DFT results

formula & symmetry & theory & lowest zone-centre optic mode frequency (negative when imaginary) [1/cm] \\
\hline
Al$_2$GeO$_7$Si & Cm & SevenNet-0+D3(BJ) (machine-learned potential) & -37.59 \\
GeO$_4$Si & Pmn2$_1$ & rigid-ion Morse (force field) & 154.1 \\